Simulation summary

Task: estimate the HSE06 result for the N$_\text{O}$-N$_\text{O}$ complex in monoclinic hafnium(IV) oxide (on the O site with 4 Hf neighbours at a mean 2.20 Å and the O site with 4 Hf neighbours at a mean 2.20 Å, net spin 1 μB at charge -1 and 0 μB at charge -2, in a metastable form at charge -2) (remark: one charge is never the lowest (negative U); the pair isn't bound at some charges; the host also self-traps holes; from an extrapolated curve; such barriers missed their lab check, and real ones can be far lower).
Answer: hole capture barrier E$_{b}$ (classical, CCD, initial charge state q = -2) 0.39 eV

Task: estimate the LDA on rescaled PBEsol geometries result for the step along [011] on the (100) surface of Pt [Fm-3m] (unreconstructed, one layer high, from the vicinal (7 -1 1) surface with terraces 9.7 Å wide) (remark: such dipoles came out smaller than the few measured ones).
Answer: step-induced dipole moment μ per edge repeat (μ > 0 lowers the work function) 0.048 D

Task: estimate the G0W0@ωB97X-D3(BJ)//ωB97X-D3(BJ) result for gaseous MnCp(CO)(NCMe) (name: (acetonitrile)(carbonyl)(cyclopentadienyl)manganese) (remark: not checked against measurements; a ground state's spin is unsure).
Answer: negative of the energy of occupied level 19 relative to vacuum, counted from the highest, degenerate levels grouped 17.5 eV, negative of the energy of occupied level 20 relative to vacuum, counted from the highest, degenerate levels grouped 18.1 eV, negative of the energy of occupied level 21 relative to vacuum, counted from the highest, degenerate levels grouped 22.0 eV, negative of the energy of occupied level 22 relative to vacuum, counted from the highest, degenerate levels grouped 25.6 eV, negative of the energy of occupied level 23 relative to vacuum, counted from the highest, degenerate levels grouped 26.4 eV and negative of the energy of occupied level 24 relative to vacuum, counted from the highest, degenerate levels grouped 29.6 eV

Task: estimate the HSE06 result for Ag$_\text{Si}$ in β-trisilicon tetranitride [#176] (charge -2, spin 1/2, about Cs symmetry, nucleus: Si with 4 N at 1.65 to 1.76 Å, 3.14 Å from the atom with the most spin, mean of 2 alike) (remark: the isotropic part lacks core polarization).
Answer: weakest principal silicon-29 hyperfine coupling 1.34 MHz, median-magnitude eigenvalue of A(²⁹Si) 3.37 MHz and silicon-29 hyperfine interaction along the principal axis of strongest coupling 4.01 MHz

Q: What does HSE06 give for the Va$_\text{Si}$-O$_\text{C}$ complex in 3C-carborundum (in its lowest form at each charge) (remark: not checked against measurements)?
A: The relaxation volume for q = +1, E$_{F}$ at the VBM is 0.4 Å^3, the relaxation volume for q = +1, E$_{F}$ at the CBM is 0.0 Å^3, the minimum dE_f/dε over defect orientations for biaxial tensile strain in the (001) plane, q = +1, E$_{F}$ at the VBM is -22 meV/%, the maximum dE_f/dε over defect orientations for biaxial tensile strain in the (001) plane, q = +1, E$_{F}$ at the VBM is 0 meV/%, the minimum ∂E$_{form}$/∂ε over orientations, uniaxial tension along [110] with lateral relaxation, charge state +1, Fermi level at E$_{v}$ is -37 meV/% and the maximum strain derivative of the defect formation energy over orientations, uniaxial tension along [110], charge state +1, Fermi level at the VBM is 37 meV/%.

Task: estimate the r2SCAN result for C on O's site in bixbyite In2O3 [Ia-3] (net spin 1 μB at charge +3 and 0 μB at charge +2) (remark: it has rearranged away from the named sites; a lower state was found; one charge is never the lowest (negative U); from an extrapolated curve; such barriers missed their lab check, and real ones can be far lower).
Answer: height of the crossing point above the initial-state minimum in the configuration coordinate diagram, electron capture at q = +3 0.00 eV and Marcus barrier height for electron trapping at the defect with charge +3 0.00 eV

Task: estimate the r²SCAN+rVV10//rev-vdW-DF2 result for the reaction Ti(CH3)(Cp)* → Ti(Cp)* + CH3* on Si/Ti-terminated C54-TiSi2(131) (axes a < b < c) (remark: this method puts whole depositions too far uphill).
Answer: ΔE of reaction with adsorbates at infinite separation 0.58 eV

Q: What does r²SCAN+rVV10 on rev-vdW-DF2 geometries give for an ordered monolayer of the amine C8H19N (R-NH2 → RNH2*, R = octyl) on clean Ag(111) (5.56 molecules per nm², 2 per cell) (remark: not checked against measurements)?
A: The bare-surface work function Φ$_{0}$ is 4.53 eV.

Q: What does transition-state theory on HSE06-D3(BJ)//r²SCAN+rVV10 with a ωB97M-V cluster correction give for the etch step (*Si)SiF3 + Br(g) → *Si• + SiBrF3(g) (Br• breaking the last Si-Si back bond; once the site has reacted with 2 F2) on Si(100)-(2×1):F with one F on each dimer atom (1.18 nm² cell) (remark: r2SCAN+rVV10 missed its lab check on barriers; a barrierless path may exist; its electronic state is in doubt; semilocal DFT tends to lower or remove radicals' barriers)?
A: The lg(k/s⁻¹) at 25 °C, reactant already adsorbed is 2.0 and the lg(k/s⁻¹) at 250 °C, reactant already adsorbed is 6.4.

Q: What does HSE06-D3(BJ)//r²SCAN+rVV10 with a ωB97M-V cluster correction give for the reaction Ge-O-H* + TiCl4 → Ge-O-TiCl3* + HCl (next cycle's ligand exchange; following O-H* + GeCl4 → O-GeCl3* + HCl and then O-GeCl3* + H2O → O-GeCl2(OH)* + HCl and then O-GeCl2(OH)* + H2O → O-GeCl(OH)2* + HCl and then O-GeCl(OH)2* + H2O → O-Ge(OH)3* + HCl; the grafted Ge is bonded to one O of the surface) on (101) face of α-cristobalite (SiO$_{2}$) bearing 4.9 single silanols (≡Si–OH) per square nanometre (1.63 nm² cell) (remark: not checked against measurements)?
A: The reactant E$_{ad}$ (negative for exothermic adsorption) is -0.90 eV, the reaction energy from separated reactants to separated products is -0.41 eV, the pre-desorption reaction energy E$_{rxn}$ (vs. separated reactants) is -0.92 eV and the gaseous product desorption energy is 0.51 eV.

Q: What does r2SCAN give for an O vacancy with added H and OH near the interface of nitrided SiO2 on the polar faces of 4H-SiC (0.9 Å into the amorphous SiO2 from interface 1, the Si face, (0001), of 4H-SiC against nitrided SiO2) (remark: one site in one model; a lower structure may be missing; not checked against measurements)?
A: The passivation reaction energy (negative if exothermic) exchanging atoms with H2 molecules and O2 molecules (Fermi level at mid-gap of 4H-SiC) is -4.66 eV and the passivation reaction energy (negative if exothermic) from H2O (Fermi level at mid-gap of 4H-SiC) is -2.17 eV.

Q: What does r2SCAN give for interstitial P in MoN [Pnma] (P takes a site of N and pushes that atom out, under 1 bar of P2, if no compound forms) (remark: not checked against measurements; the defect's cell may have distorted, which slightly raises its energy; the small cell strains the interstitial, raising its energy)?
A: The log10 of the equilibrium concentration of dissolved P in atoms per host atom at 100 °C is -54.1, the log10 of the equilibrium concentration of dissolved P in atoms per host atom at 400 °C is -32.1 and the log10 of the equilibrium concentration of dissolved P in atoms per host atom at 800 °C is -21.9.

Q: What does r2SCAN give for a freestanding nanowire (growth direction [100], diameter 1.32 nm) of AlSc [#221] (24 atoms per repeat, as Al12Sc12) (remark: magnetic here, unlike the bulk, perhaps spuriously)?
A: The largest atomic moment, m$_{max}$ is 0.19 μ_B, the minimum atomic magnetic moment m$_{min}$ (negative when opposite to the largest moment) is -0.13 μ_B and the net magnetic moment per 24-atom cell (sum of atomic moments) is 0.24 μ_B.

Q: What does r²SCAN ΔSCF on r²SCAN+rVV10 geometries give for a Ru atom (bonded to 7 C, and to 3 Mo of the surface) of intact adsorbed (2,4-dimethylpentadienyl)(ethylcyclopentadienyl)ruthenium on clean Mo(110) (coverage 0.89 per nm²) (remark: its lab check passed, but had no case like this; partly dissociated, with a bond stretched by over 18%; its calibration, in a metal, may not carry over; less sure for a transition metal in a compound)?
A: The Ru 3d5/2 core-level binding energy (CLBE, Fermi-level reference, aligned to one measured peak) is 279.90 eV.

Task: estimate the RPBE on r²SCAN+rVV10 geometries result for a Pca2_1 Hf$_{0.5}$Zr$_{0.5}$O$_{2}$(111) ferroelectric capacitor with Pt(111) electrodes under short-circuit boundary conditions (6 cation planes thick, ordered alloy, fcc Pt strained to fit the film, abrupt single-domain model, polarization counted from cubic fluorite, with 1/2 O added and 1/2 H added for each outermost cation at its top interface, at the top electrode) (remark: the same calculation in r2SCAN+rVV10 missed its lab check; an electrode reconstructed; includes any change in the interface's bonding).
Answer: ΔΦ$_{B}$ for electrons (P away from electrode − P toward electrode) 0.16 eV

Task: estimate the HSE06 on r²SCAN geometries result for cubic BN (F-43m) doped with Be on 6.25% of the B sites (5.3×10²¹ cm⁻³) (periodic array of neutral dopants, at the undoped r2SCAN lattice, no spin-orbit coupling) (remark: not checked against measurements).
Answer: dopant-induced VB edge shift (host-core reference) 0.357 eV, fraction of spectral weight preserved at the valence band edge 95 %, atom-projected weight of Be at the valence band edge E$_{V}$ 2.5 %, host-core-aligned shift of the conduction band minimum (CBM) with doping 0.206 eV, conduction-band-edge spectral weight after doping 99 % and Be share of the CB edge 3.3 %

Q: What does LAK on r²SCAN geometries give for bulk CdTe (F-43m) in which 6.25% of the cadmium sites are occupied by aluminum (impurity density 9.0×10²⁰ cm⁻³) (periodic array of neutral dopants, at the undoped r2SCAN+rVV10 lattice, no spin-orbit coupling) (remark: not checked against measurements)?
A: The dopant-induced VB edge shift (host-core reference) is -0.109 eV, the fraction of spectral weight preserved at the valence band edge is 94 %, the atom-projected weight of Al at the valence band edge E$_{V}$ is 0.2 %, the host-core-aligned shift of the conduction band minimum (CBM) with doping is -0.136 eV, the conduction-band-edge spectral weight after doping is 97 % and the Al share of the CB edge is 3.7 %.

Q: What does r²SCAN molecular dynamics give for one impact of a neutral 35 eV Ar atom on uncovered amorphous InGaZnO$_{4}$ surface (incident along the normal, aimed at a point 0.1 Å from the middle of the widest gap between the top atoms, on a line that passes 1.13 Å from O 1.8 Å below the top and 1.83 Å from Zn 2.4 Å below the top, slab at 0 K, depths below the host's highest atom, negative above it) (remark: one trajectory, not a mean; a learned potential made the glass)?
A: The instantaneous depth of the bombarding particle 351 fs into the trajectory is -1.05 Å.

Q: What does ωB97M-V//ωB97X-D3(BJ) give for the gas-phase abstraction SiH2I2 + Br → SiHI2 + HBr?
A: The Eckart tunnelling factor κ at 100 °C for the highest TS is 1, the Eckart tunnelling factor κ at 200 °C for the highest TS is 1, the Eckart tunnelling factor κ at 300 °C for the highest TS is 1 and the Eckart tunnelling factor κ at 400 °C for the highest TS is 1.

Task: estimate the r²SCAN+rVV10 result for layered hexagonal (held flat) AlN with Ga on 16.7% of the cation sites and Y on 16.7% of the cation sites (stress-free, one quasi-random Al32Ga8Y8N48 cell).
Answer: average volume per cation 22.27 Å^3 and ratio of lattice constants c/a 1.299

Task: estimate the HSE06 on r²SCAN+rVV10 geometries result for rock salt GaN with Be on 12.5% of the cation sites and Ge on 12.5% of the cation sites (stress-free, one quasi-random Ga36Be6Ge6N48 cell) (remark: the same calculation in r2SCAN+rVV10 missed its lab check).
Answer: ΔE vs. wurtzite (B4) 912.4 meV per formula unit

Task: estimate the r²SCAN with half a core hole result for an O atom (neighbours Ga at 1.88 Å (which has 5 O), Zn at 1.95 Å (4 O), In at 2.11 Å (6 O); 2.21 Å from the defect) at an O vacancy (charge +2; the missing O was bonded to 1 In and 2 Ga; nearest metals Ga at 2.1 Å, Ga at 2.2 Å, In at 2.8 Å, In at 3.4 Å and In at 3.5 Å) in amorphous mixed oxide of indium, gallium and zinc in the atomic proportions 3:1:1 (1 eV broadening, energy scale calibrated to ZnO's measured peak) (remark: such values missed their lab check; a learned potential made the glass).
Answer: O K-edge absorption threshold (taken at a cross-section of 0.25 Mb) 531.96 eV, intensity-weighted mean energy of the O K-edge absorption (528–548 eV) 538.70 eV, photon energy of the 1st of 2 absorption maxima at the oxygen K edge 533.7 eV and position of the 2nd of 2 oxygen K-edge absorption peaks 539.5 eV

Q: What does binary-encounter-Bethe (BEB) theory on G0W0 levels//ωB97X-D3(BJ) give for gaseous BMe(NMe2)2 (name: bis(dimethylamino)(methyl)borane) (remark: not checked against measurements)?
A: The incident electron energy at maximum ionization cross section is 73 eV.

Q: What does rev-vdW-DF2 on r²SCAN+rVV10 geometries give for one Pb atom on free-standing monolayer 1H-MoS2 with two neighbouring empty S columns (remark: not checked against measurements)?
A: The E$_{b}$ for penetration through the sheet, from the landing site is 3.48 eV.